Simulation summary

SnK4Se4(010) surface [Pnma] by r2SCAN -> surface formation energy 0.27 J/m2
HfAgCsTe3 [Cmcm], neutral Ag-site vacancy, Ag-rich by r2SCAN+rVV10 -> E_form -0.01 eV
Ca2GeS4 [Pnma], (010) surface by r2SCAN -> surface formation energy 0.65 J/m2
Al2Co3Si(11-20) surface [P-3m1] by r2SCAN -> work function φ 4.81 eV
CuAg7P8N16(112) surface [P-4] by r2SCAN (remark: may be polar) -> surface formation energy 1.60 J/m2
TaInCd2O6 [R3], no spin by r2SCAN -> mass per unit volume 8.15 g cm⁻³, E_coh 5.03 eV per atom
Bi2Ca9Te6 [Cmc2_1] by r2SCAN+rVV10 -> cell volume per atom 33.2 Å³ per atom
Hg2Zr6C5 [R-3m] by r2SCAN -> shear modulus 85 GPa, modulus of elasticity 217 GPa
Mn3Mg2O8 [R-3m] by r2SCAN -> shear modulus 76 GPa, modulus of elasticity 185 GPa
Ta15AuCa8O48 [P1] by r2SCANh -> calculated E_gap 2.93 eV
Ti24Li11N36 [P2/m] by r2SCAN -> heat of formation -1.57 eV per atom
TiCu2BaS4 [P3_121] by HSE06 -> calculated direct band gap 2.33 eV, calculated band gap with SOC 2.27 eV, mass per unit volume 4.11 g cm⁻³, E_compound − E_competing phases 33 meV atom⁻¹